Simulation summary

a mean-field microkinetic model on optB88-vdW//rev-vdW-DF2 (worse than guessing on published processes) run on thermal atomic layer deposition of Cu on Cu(111) using [CuI]3, NH₃ and H₂, pulsed in that order, doses: 10 Pa for 2 s then 100 Pa for 10 s then 100 Pa for 10 s, with 5 s purges (remark: this model missed its lab check; growth may be false or begin too cold, as the functionals may put it too far downhill; no growth of Cu) finished: net number of Cu atoms deposited per unit area per cycle at 100 °C = 0.00 atoms/nm², net number of Cu atoms deposited per unit area per cycle at 200 °C = 0.012 atoms/nm²